Computed values

ωB97M-V without VV10//ωB97X-D3(BJ) gives gaseous YEt2(NH2) (name: amidodiethylyttrium) (remark: not checked against measurements) an isotropic static electronic polarizability of 15.5 Å³.

ωB97M-V without VV10//ωB97X-D3(BJ) predicts that gaseous Ni(OH)(iPr-amd) (name: (N,N'-diisopropylacetamidinato)(hydroxo)nickel) (remark: not checked against measurements) has an isotropic static electronic polarizability of 21.9 Å³.